With r2SCAN, we obtain for stannite Cu<sub>2</sub>CdGeS<sub>4</sub> a Cu c-axis RMS displacement at 298 K of 0.131 Å, a root mean square atomic displacement (Cu, ⊥ c, 298 K) of 0.127 Å, a Cd c-axis RMS displacement at 298 K of 0.130 Å, a root mean square atomic displacement (Cd, ⊥ c, 298 K) of 0.115 Å, a Ge c-axis RMS displacement at 298 K of 0.086 Å and a root mean square atomic displacement (Ge, ⊥ c, 298 K) of 0.088 Å.
With r2SCAN, we obtain for Nb<sub>5</sub>Ga<sub>3</sub> (I4/mcm) a Nb c-axis RMS displacement at 298 K of 0.069 Å, a root mean square atomic displacement (Nb, ⊥ c, 298 K) of 0.063 Å, a Ga c-axis RMS displacement at 298 K of 0.076 Å and a root mean square atomic displacement (Ga, ⊥ c, 298 K) of 0.068 Å.
Calculations on BaTe<sub>2</sub>F<sub>10</sub> (C2/c) with r2SCAN+rVV10 yield a square root of the a-axis mean-square displacement of F at 298 K of 0.164 Å, a u<sub>rms</sub>(F) along b at 298 K of 0.142 Å and a F c-axis RMS displacement at 298 K of 0.164 Å.
Calculations on KSnAsS5 (Pbam) with r2SCAN+rVV10 yield a square root of the a-axis mean-square displacement of K at 298 K of 0.235 Å, a u<sub>rms</sub>(K) along b at 298 K of 0.213 Å, a K c-axis RMS displacement at 298 K of 0.182 Å, a square root of the a-axis mean-square displacement of Sn at 298 K of 0.145 Å, a u<sub>rms</sub>(Sn) along b at 298 K of 0.133 Å and a Sn c-axis RMS displacement at 298 K of 0.110 Å.
With r2SCAN+U, we obtain for ErCrO<sub>3</sub> (Pnma) a square root of the a-axis mean-square displacement of O at 298 K of 0.068 Å, a u<sub>rms</sub>(O) along b at 298 K of 0.072 Å and an O c-axis RMS displacement at 298 K of 0.070 Å.
With r2SCAN, we obtain for Y<sub>2</sub>Si<sub>4</sub>CN<sub>6</sub> (P2<sub>1</sub>/c) a square root of the a-axis mean-square displacement of Y at 298 K of 0.070 Å, a u<sub>rms</sub>(Y) along b at 298 K of 0.081 Å, an Y c-axis RMS displacement at 298 K of 0.065 Å, a square root of the a-axis mean-square displacement of Si at 298 K of 0.053 Å, a u<sub>rms</sub>(Si) along b at 298 K of 0.057 Å and a Si c-axis RMS displacement at 298 K of 0.053 Å.
With r2SCAN, we obtain for Ba<sub>2</sub>CuPO (P2<sub>1</sub>/m) a square root of the a-axis mean-square displacement of P at 298 K of 0.101 Å, a u<sub>rms</sub>(P) along b at 298 K of 0.084 Å, a P c-axis RMS displacement at 298 K of 0.109 Å, a square root of the a-axis mean-square displacement of O at 298 K of 0.101 Å, a u<sub>rms</sub>(O) along b at 298 K of 0.109 Å and an O c-axis RMS displacement at 298 K of 0.130 Å.
Calculations on MgMn3O7 (R-3) with r2SCAN+U yield a Mg c-axis RMS displacement at 298 K of 0.083 Å, a root mean square atomic displacement (Mg, ⊥ c, 298 K) of 0.083 Å, a Mn c-axis RMS displacement at 298 K of 0.085 Å, a root mean square atomic displacement (Mn, ⊥ c, 298 K) of 0.056 Å, an O c-axis RMS displacement at 298 K of 0.091 Å and a root mean square atomic displacement (O, ⊥ c, 298 K) of 0.072 Å.
Calculations on BiCu<sub>2</sub>O<sub>2</sub>(PO<sub>4</sub>) (Pnma) with r2SCAN yield a square root of the a-axis mean-square displacement of P at 298 K of 0.070 Å, a u<sub>rms</sub>(P) along b at 298 K of 0.066 Å, a P c-axis RMS displacement at 298 K of 0.073 Å, a square root of the a-axis mean-square displacement of O at 298 K of 0.101 Å, a u<sub>rms</sub>(O) along b at 298 K of 0.094 Å and an O c-axis RMS displacement at 298 K of 0.089 Å.
With r2SCAN, we obtain for NaInSi2O6 (C2/c) a square root of the a-axis mean-square displacement of Si at 298 K of 0.064 Å, a u<sub>rms</sub>(Si) along b at 298 K of 0.071 Å, a Si c-axis RMS displacement at 298 K of 0.062 Å, a square root of the a-axis mean-square displacement of O at 298 K of 0.082 Å, a u<sub>rms</sub>(O) along b at 298 K of 0.090 Å and an O c-axis RMS displacement at 298 K of 0.082 Å.
Calculations on SrSnIrO<sub>6</sub> (P-31c) with r2SCAN yield an O c-axis RMS displacement at 298 K of 0.099 Å and a root mean square atomic displacement (O, ⊥ c, 298 K) of 0.091 Å.
With r2SCAN+U, we obtain for layered LiCrO<sub>2</sub> a Li c-axis RMS displacement at 298 K of 0.101 Å, a root mean square atomic displacement (Li, ⊥ c, 298 K) of 0.122 Å, a Cr c-axis RMS displacement at 298 K of 0.060 Å, a root mean square atomic displacement (Cr, ⊥ c, 298 K) of 0.052 Å, an O c-axis RMS displacement at 298 K of 0.068 Å and a root mean square atomic displacement (O, ⊥ c, 298 K) of 0.065 Å.
Calculations on BaPdSe<sub>2</sub> (Cmcm) with r2SCAN+rVV10 yield a square root of the a-axis mean-square displacement of Se at 298 K of 0.102 Å, a u<sub>rms</sub>(Se) along b at 298 K of 0.114 Å and a Se c-axis RMS displacement at 298 K of 0.120 Å.
Calculations on OsPS (P21/c) with r2SCAN yield a square root of the a-axis mean-square displacement of Os at 298 K of 0.043 Å, a u<sub>rms</sub>(Os) along b at 298 K of 0.043 Å, an Os c-axis RMS displacement at 298 K of 0.043 Å, a square root of the a-axis mean-square displacement of P at 298 K of 0.055 Å, a u<sub>rms</sub>(P) along b at 298 K of 0.054 Å and a P c-axis RMS displacement at 298 K of 0.055 Å.
Calculations on CaP4O11 (P21/c) with r2SCAN yield a square root of the a-axis mean-square displacement of O at 298 K of 0.141 Å, a u<sub>rms</sub>(O) along b at 298 K of 0.126 Å and an O c-axis RMS displacement at 298 K of 0.145 Å.
Calculations on TiSn<sub>2</sub>O<sub>6</sub> (P4<sub>2</sub>/mnm) with r2SCAN yield a Ti c-axis RMS displacement at 298 K of 0.056 Å, a root mean square atomic displacement (Ti, ⊥ c, 298 K) of 0.067 Å, a Sn c-axis RMS displacement at 298 K of 0.049 Å, a root mean square atomic displacement (Sn, ⊥ c, 298 K) of 0.058 Å, an O c-axis RMS displacement at 298 K of 0.064 Å and a root mean square atomic displacement (O, ⊥ c, 298 K) of 0.076 Å.
Calculations on LaNiF5 (C2/c) with r2SCAN+U yield a square root of the a-axis mean-square displacement of F at 298 K of 0.153 Å, a u<sub>rms</sub>(F) along b at 298 K of 0.156 Å and a F c-axis RMS displacement at 298 K of 0.152 Å.
Calculations on hcp Sc with r2SCAN yield a Sc c-axis RMS displacement at 298 K of 0.094 Å and a root mean square atomic displacement (Sc, ⊥ c, 298 K) of 0.090 Å.
Calculations on CsGd<sub>2</sub>Ag<sub>3</sub>Se<sub>5</sub> (Cmcm) with r2SCAN+rVV10 yield a square root of the a-axis mean-square displacement of Cs at 298 K of 0.135 Å, a u<sub>rms</sub>(Cs) along b at 298 K of 0.126 Å, a Cs c-axis RMS displacement at 298 K of 0.130 Å, a square root of the a-axis mean-square displacement of Ag at 298 K of 0.135 Å, a u<sub>rms</sub>(Ag) along b at 298 K of 0.130 Å and an Ag c-axis RMS displacement at 298 K of 0.142 Å.
Calculations on NaHg<sub>2</sub>O<sub>2</sub>I (P6<sub>2</sub>22) with r2SCAN yield an I c-axis RMS displacement at 298 K of 0.158 Å and a root mean square atomic displacement (I, ⊥ c, 298 K) of 0.138 Å.
With r2SCAN+rVV10, we obtain for SrLaAgS<sub>3</sub> (Pnma) a square root of the a-axis mean-square displacement of La at 298 K of 0.084 Å, a u<sub>rms</sub>(La) along b at 298 K of 0.080 Å, a La c-axis RMS displacement at 298 K of 0.107 Å, a square root of the a-axis mean-square displacement of S at 298 K of 0.102 Å, a u<sub>rms</sub>(S) along b at 298 K of 0.097 Å and a S c-axis RMS displacement at 298 K of 0.100 Å.
With r2SCAN+U, we obtain for MnScIrO<sub>6</sub> (P-31c) a Mn c-axis RMS displacement at 298 K of 0.059 Å, a root mean square atomic displacement (Mn, ⊥ c, 298 K) of 0.059 Å, a Sc c-axis RMS displacement at 298 K of 0.089 Å, a root mean square atomic displacement (Sc, ⊥ c, 298 K) of 0.065 Å, an Ir c-axis RMS displacement at 298 K of 0.054 Å and a root mean square atomic displacement (Ir, ⊥ c, 298 K) of 0.051 Å.
With r2SCAN+rVV10, we obtain for YAlC (Cmcm) a square root of the a-axis mean-square displacement of Y at 298 K of 0.059 Å, a u<sub>rms</sub>(Y) along b at 298 K of 0.070 Å, an Y c-axis RMS displacement at 298 K of 0.062 Å, a square root of the a-axis mean-square displacement of Al at 298 K of 0.068 Å, a u<sub>rms</sub>(Al) along b at 298 K of 0.067 Å and an Al c-axis RMS displacement at 298 K of 0.084 Å.
Calculations on CsAlBP<sub>2</sub>O<sub>8</sub>(OH) (P2<sub>1</sub>/c) with r2SCAN yield a square root of the a-axis mean-square displacement of Cs at 298 K of 0.125 Å, a u<sub>rms</sub>(Cs) along b at 298 K of 0.116 Å, a Cs c-axis RMS displacement at 298 K of 0.116 Å, a square root of the a-axis mean-square displacement of Al at 298 K of 0.073 Å, a u<sub>rms</sub>(Al) along b at 298 K of 0.073 Å and an Al c-axis RMS displacement at 298 K of 0.068 Å.
Calculations on olivine Mg<sub>2</sub>GeO<sub>4</sub> with r2SCAN yield a square root of the a-axis mean-square displacement of O at 298 K of 0.077 Å, a u<sub>rms</sub>(O) along b at 298 K of 0.076 Å and an O c-axis RMS displacement at 298 K of 0.069 Å.
With r2SCAN+rVV10, we obtain for Ba3Bi2Te2S4 (R-3m) a S c-axis RMS displacement at 298 K of 0.110 Å and a root mean square atomic displacement (S, ⊥ c, 298 K) of 0.113 Å.
Calculations on Mn2VSe4 (C2/m) with r2SCAN yield a square root of the a-axis mean-square displacement of Mn at 298 K of 0.100 Å, a u<sub>rms</sub>(Mn) along b at 298 K of 0.109 Å, a Mn c-axis RMS displacement at 298 K of 0.095 Å, a square root of the a-axis mean-square displacement of V at 298 K of 0.092 Å, a u<sub>rms</sub>(V) along b at 298 K of 0.094 Å and a V c-axis RMS displacement at 298 K of 0.101 Å.
Calculations on ordered TiGe<sub>0.25</sub>Si<sub>1.75</sub> (I2<sub>1</sub>2<sub>1</sub>2<sub>1</sub>) with r2SCAN yield a square root of the a-axis mean-square displacement of Ti at 298 K of 0.060 Å, a u<sub>rms</sub>(Ti) along b at 298 K of 0.054 Å, a Ti c-axis RMS displacement at 298 K of 0.054 Å, a square root of the a-axis mean-square displacement of Ge at 298 K of 0.072 Å, a u<sub>rms</sub>(Ge) along b at 298 K of 0.063 Å and a Ge c-axis RMS displacement at 298 K of 0.067 Å.
With r2SCAN, we obtain for ZnIn<sub>2</sub>SnP<sub>4</sub> (I-42m) a P c-axis RMS displacement at 298 K of 0.090 Å and a root mean square atomic displacement (P, ⊥ c, 298 K) of 0.090 Å.
Calculations on PrEr<sub>3</sub>S<sub>6</sub> (P2<sub>1</sub>/m) with r2SCAN yield a square root of the a-axis mean-square displacement of Pr at 298 K of 0.082 Å, a u<sub>rms</sub>(Pr) along b at 298 K of 0.074 Å, a Pr c-axis RMS displacement at 298 K of 0.083 Å, a square root of the a-axis mean-square displacement of Er at 298 K of 0.088 Å, a u<sub>rms</sub>(Er) along b at 298 K of 0.081 Å and an Er c-axis RMS displacement at 298 K of 0.083 Å.
Calculations on BaSn<sub>4</sub>(PO<sub>4</sub>)<sub>6</sub> (R-3) with r2SCAN yield an O c-axis RMS displacement at 298 K of 0.099 Å and a root mean square atomic displacement (O, ⊥ c, 298 K) of 0.100 Å.
With r2SCAN+rVV10, we obtain for Cu<sub>2</sub>CdSnTeSe<sub>3</sub> (Cm) a square root of the a-axis mean-square displacement of Sn at 298 K of 0.108 Å, a u<sub>rms</sub>(Sn) along b at 298 K of 0.113 Å, a Sn c-axis RMS displacement at 298 K of 0.106 Å, a square root of the a-axis mean-square displacement of Te at 298 K of 0.110 Å, a u<sub>rms</sub>(Te) along b at 298 K of 0.121 Å and a Te c-axis RMS displacement at 298 K of 0.117 Å.